Fe3Ni [P4/mmm], (101) surface; r2SCAN; γ_surf: 2.4 J/m2
tetragonal W4SrC4 [No. 87]; r2SCAN; rigidity modulus: 86 GPa; Young's modulus E: 227 GPa
2H-SiC [No. 186], carriers: electrons, per-atom: 0.1; r2SCAN; r2SCAN superconducting transition temperature at a doping of 0.1 electrons per atom: 8.8 K; Tc (anisotropic, r2SCAN, 0.1 e⁻/atom doping): 9.4 K; r2SCAN electron-phonon coupling constant λ at a doping of 0.1 electrons per atom: 0.56; logarithmic moment ω_log of the r2SCAN Eliashberg spectral function at a doping level of 0.1 e⁻/atom: 44.9 meV; vs lab value: SiC (phase not stated): superconducting temperature = 1.4 K (B-doped)
tetragonal MnMg2F6 [No. 136], temperature: 300; Boltzmann equation in PET-OMat, on a structure that the potential relaxed and DFT didn't (remark: without scattering by spins); orientationally averaged κph at T = 300 K from the BTE with MLIP force constants: 7.74 W m⁻¹ K⁻¹; highest principal lattice thermal conductivity at 300 K from the Peierls–Boltzmann equation with a machine-learned force field: 8.07 W m⁻¹ K⁻¹; smallest eigenvalue of κ_lat (ML potential, phonon BTE, T = 300 K): 7.57 W m⁻¹ K⁻¹; max/min LTC anisotropy at 300 K (MLIP-BTE): 1.07; isotropic average of κl at 300 K in the absence of isotopic disorder (MLFF-based Boltzmann transport calculation): 7.77 W m⁻¹ K⁻¹; lattice thermal conductivity along the a axis at 300 K from the Boltzmann transport equation with a machine learning interatomic potential: 7.57 W m⁻¹ K⁻¹
cubic In2MgS4 [No. 227], wavelength: 355, thickness: 2000, diameter: 50, bias: 3, gap: HSE06, bands: semilocal; AMSET (on r2SCAN's bands); electron mobility in the photodiode: 70.6 cm2/V·s; hole drift mobility in the photodiode: 6.9 cm2/V·s
cubic Cd8Te7Se [No. 216]; perturbation theory (r2SCAN); high-frequency dielectric constant ε∞ used in the AMSET calculation: 7.4
anorpiment (As2S3) [No. 2]; r2SCAN+D4; calculated density: 3.27 g/cm3; energy relative to competing phases: -23 meV/atom; vs lab value: As2S3 (orpiment, P21/c): density = 3.5 g/cm³
tetragonal CrMn2O6 [No. 136]; r2SCAN+U with the gap of HSE06, with independent particles; film extinction coefficient at 365 nm: 0.92; film n at 365 nm: 3.04
Li17Mg5Pd7Ge7Te4 [R3m]; r2SCAN+rVV10; calculated density: 4.99 g/cm3; energy relative to competing phases: 22 meV/atom; E_coh per atom: 3.36 eV atom⁻¹; total DOS at the Fermi energy: 0.21 per eV per atom
orthorhombic AlCoSi [No. 41]; r2SCAN; E_form: -0.4 eV atom⁻¹
Li5Nb5WO18 [P1]; HSE06; E_form: -2.5 eV atom⁻¹
BiIn4Te3 [Pm-3m], spin-orbit: if heavy; Ziman's formula (on r2SCAN's electron-phonon coupling, with PBEsol's spin-orbit correction); (1/ρ)(dρ/dT) of the phonon-limited resistivity at 300 K in r2SCAN with any SOC correction: 0.341 % per K
Ir2B [P42/mnm]; HSE06; computed VBM–CBM gap: 0.0 eV
monoclinic NaAlSi8C6N20 [No. 3]; PBE0; computed VBM–CBM gap: 6.4 eV
TaW3 [Fm-3m], start: PBEsol; G₀W₀@PBEsol; τe at 2 eV (G₀W₀, PBEsol starting point): 18.7 fs; hot-electron inelastic scattering length at 2 eV by G0W0 starting from PBEsol: 13.2 nm; hole lifetime at 2 eV (G0W0 on PBEsol): 10.1 fs; PBEsol+G₀W₀ inelastic mean free path (IMFP) of 2 eV holes: 4.3 nm; hot-electron inelastic scattering length at 5 eV by G0W0 starting from PBEsol: 1.5 nm
monoclinic InPbBa2O6 [No. 12]; r2SCAN+rVV10, for the best-conducting or the mean polarisation; lowest plasmon energy ħω_p (highest-conductivity or averaged polarization): 1.66 eV
MoPt2-type Pt2W, spin-orbit: if heavy; the bands' velocities (r2SCAN, with PBEsol's spin-orbit correction); bare plasma frequency from the r2SCAN functional, after any correction for spin-orbit effects: 5.71 eV
tetragonal TcGe2 [No. 139]; PBEsol; calculated density: 9.26 g/cm3; energy relative to competing phases: 163 meV/atom; total DOS at the Fermi energy: 0.64 per eV per atom
rhombohedral NbLi7O6 [No. 146]; r2SCAN; E_form: -2.3 eV atom⁻¹
tetragonal BiY4CaSe4 [No. 87]; r2SCAN+rVV10, for the best-conducting or the mean polarisation; lowest plasmon energy ħω_p (highest-conductivity or averaged polarization): 1.88 eV
trigonal GaBeAsTe [No. 156]; HSE06 with spin-orbit coupling where it matters, over all directions; CBM effective mass: 0.17 m0
orthorhombic ZrSrSe3 [No. 62]; HSE06; computed VBM–CBM gap: 0.8 eV
rhombohedral AlOs4Si3 [No. 146]; r2SCAN; rms Fermi velocity: 2.72 10⁵ m/s; a-axis plasma energy ħω_p: 2.54 eV; ħω_p,b: 2.54 eV; intraband plasma frequency for c-axis polarisation: 2.56 eV
tetragonal Au4Pd5Sm [No. 83]; r2SCAN; volume: 17 A^3/atom
Hg2ZnCl4 [Pnma]; r2SCAN+rVV10; net magnetic moment μ: 0.0 μB per atom
monoclinic Zr2CO [No. 15]; r2SCAN; relative width of the superconducting gap distribution on the Fermi surface (r2SCAN functional): 63 %; intrinsic coherence length ξ0 from r²SCAN: 224 nm; London magnetic penetration depth of the defect-free crystal from r2SCAN: 49 nm; r2SCAN product λ⟨ω²⟩ of EPC constant and mean square phonon frequency: 782 meV²; logarithmically averaged phonon energy ħω_log: 30.6 meV
CsAlTe2 [C2/c], temperature: 300; r2SCAN; phonon thermal conductivity κph in the direction where it is highest, from the Boltzmann equation with r2SCAN at 300 K: 0.55 W m⁻¹ K⁻¹; κL (avg., isotopically pure, 300 K, r2SCAN-BTE): 0.45 W m⁻¹ K⁻¹; four-phonon contribution to the total scattering rate of heat-carrying phonons at 300 K (BTE, r2SCAN): 16.7 %; Λ50 at 300 K (phonon BTE, r2SCAN): 17.2 nm; lattice contribution to the thermal conductivity along a at 300 K (Boltzmann transport, r2SCAN functional): 0.55 W m⁻¹ K⁻¹; b-axis κl at T = 300 K obtained by solving the BTE with the r²SCAN functional: 0.54 W m⁻¹ K⁻¹
monoclinic MgCs2GeTe4 [No. 5]; r2SCAN+rVV10; rigidity modulus: 6 GPa; Young's modulus E: 16 GPa
tetragonal AlCo10Ta10Ge9 [No. 81]; r2SCAN; bulk modulus B: 203 GPa
ScAlF6 [R-3]; r2SCAN; bulk modulus B: 21 GPa
hexagonal Ti3N [No. 182], spin-orbit: if heavy; isotropic Eliashberg theory in r2SCAN; isotropic Eliashberg Tc (r2SCAN, SOC-corrected where applicable): 0.0 K
As2O2S [P1]; r2SCAN+rVV10; calculated density: 3.41 g/cm3; energy relative to competing phases: 33 meV/atom; E_coh per atom: 3.87 eV atom⁻¹